Computed values

Calculations on a substitutional F impurity at the Se site in 2H-tungsten(IV) selenide (chemical potentials referenced to the elemental phases) with r2SCAN+rVV10 with HSE06 band edges (remark: not checked against measurements) yield a defect formation energy at mid-gap of -0.52 eV and a lowest-formation-energy charge state at midgap of 1 e.
With ωB97M-V/C-PCM//B3LYP-D4 with no outer waters, we obtain for the complexation reaction [RuO$_{2}$F(OH)(H$_{2}$O)] + HF ⇌ [RuO$_{2}$F$_{2}$(H$_{2}$O)] + H$_{2}$O in aqueous medium (remark: not checked against measurements, and ωB97M-V/SMD's mean absolute error on binding constants is 8.1 log units) a logarithmic equilibrium constant log K at 25 °C of -1.4.
With PBE0-D3(BJ)//ωB97X-D3(BJ), we obtain for the gas-phase dissociative electron attachment e⁻ + In(C5Me5)Me → InMe⁻ + C5Me5 (remark: not checked against measurements) a thermodynamic threshold (T = 0 K) of 0.73 eV.
With B2GP-PLYP-D3(BJ)//ωB97X-D3(BJ), we obtain for the gas-phase dissociative electron attachment e⁻ + Al(acac)2 → Al(acac) + acac⁻ (acac: acetylacetonato) (remark: not checked against measurements) a thermodynamic threshold (T = 0 K) of 1.99 eV.